[rev-vdW-DF2] clean RuAl(110) surface, ordered monolayer of the thiol C8H18S (R-SH → RS* + ½ H2, R = octyl) (remark: this kind of calculation missed its lab check; r2SCAN+rVV10's magnetism here may be an artefact): surface density that minimises the energy per adsorbed molecule (3.19, 3.99 and 5.32 compared) = 3.99 molecules/nm²